Crystal	Symmetry	Functional	Remark	Result
HfTeS4	P2/m	r2SCAN+rVV10	has imaginary modes	largest imaginary phonon frequency -41 1/cm; ω_max 326 1/cm
SrV2O2F8	C2/m	r2SCAN+rVV10	-	ΔH_f -3.27 eV per atom